compound  space group  system  experimental value  method  remark  result
CsSnClBr2  P4/mmm  -  -  PBE  -  hole mass (harmonic mean over directions) 0.081 m_e
Mg2TeSe  P4/mmm  superlattice with a 1 + 1 repeat  -  PBEsol  -  volume 24 Å³ per atom
VWFe4Al2  P4/mmm  superlattice with a 1 + 1 repeat  -  PBE  doubtful: it includes the strain energy of another functional's geometry  formation energy -0.3 eV per atom
TiGeSi  F222  -  -  WC  doubtful: it includes the strain energy of another functional's geometry  formation energy -0.5 eV per atom
GaS  -  sheet, two layers, parallel, S over Ga  -  PBE+D4  -  ionization energy 6.0 eV
bismuth iron oxide  R3c  -  ordered moment = 3.75 μB (R3c, for Fe)  r2SCAN  not the ground state  density of states within about 0.4 eV of the Fermi level 0.265 states/eV per atom; spin polarisation near the Fermi level -26.51 %; largest spin moment on one atom 4.002 μB
GeSi2C3  P63mc  -  -  GFN1-xTB (tight binding)  -  volume 12 Å³ per atom
Ba2ZrTiO6  Pmm2  -  -  MACE-MPA-0 (machine-learned potential)  -  volume 15 Å³ per atom
NbSSe  -  atomically thin sheet, bilayer, 0° twist, Se at the hollow site  -  PBE+D3(BJ)  -  density of states within about 0.2 eV of the Fermi level 0.894 states/eV per atom; binding energy of the two layers 0.567 J/m²
Hf2SSeTe2  P3m1  -  -  PBE+D3(BJ)  -  density of states within about 0.4 eV of the Fermi level 0.218 states/eV per atom
NaAgAuAs  C2/m  superlattice with a 2 + 2 repeat  -  PBE  -  formation energy -0.2 eV per atom
Ca3Pb  Pm-3m  -  -  PBE  -  calculated band gap 0.0 eV
Hf2PtAl  Pmmm  -  -  MACE-MPA-0 (machine-learned potential)  -  formation energy -0.7 eV per atom
Au3CuSn2Sb2  P2/m  superlattice with a 1 + 1 repeat  -  r2SCAN+rVV10  -  density of states within about 0.4 eV of the Fermi level 0.380 states/eV per atom
Ni  Fm-3m  -  a = 3.52 Å (fcc, 298 K), density = 8.9 g/cm³ (fibre)  PBEsol  -  lattice constant a 3.462 Å; density 9.396 g/cm³; mean distance to the nearest neighbour 2.448 Å; mean distance from Ni to its 12 nearest neighbours 2.448 Å
PtPdTe2S2  Pm  -  -  PBE+D3(BJ)  -  density 8.625 g/cm³; mean distance to the nearest neighbour 2.529 Å; lattice constant a 4.711 Å; lattice constant b 3.824 Å; lattice constant c 6.634 Å; β of the conventional cell 90.54 °
Cd2Hg2S3Se  Amm2  superlattice with a 1 + 1 repeat  -  Stillinger-Weber (force field)  -  volume 26 Å³ per atom
FeCoB2  Pmn21  -  -  AM05  -  density of states within about 0.4 eV of the Fermi level 0.685 states/eV per atom; largest spin moment on one atom 1.201 μB
GeSiO4  P21  -  -  PBEsol  doubtful  hole mass (harmonic mean over directions) 2.759 m_e
Li2TaNbO6  R3  1 + 1 superlattice  -  PET-MAD-S 1.6+D3(BJ) (machine-learned potential)  -  volume 10 Å³ per atom
orthorhombic palladium monosilicide  -  -  formation enthalpy = -57.8 kJ/mol  PBEsol  -  formation energy -0.6 eV per atom
Li2TaNbN2Cl2  P-6m2  superlattice with a 1 + 1 repeat  -  r2SCAN+rVV10  doubtful: it includes the strain energy of another functional's geometry  formation energy -1.1 eV per atom
LaCuSn  P63/mmc  -  -  PBEsol  doubtful: the average over energy may be far from the value at the Fermi level itself, and can even change the other way  density of states within about 0.4 eV of the Fermi level 0.503 states/eV per atom
Co2Sb2PS  Pm  -  -  PET-OMat-S (machine-learned potential)  -  shear modulus (Hill average) 67.95 GPa; Young's modulus (Hill average) 171.4 GPa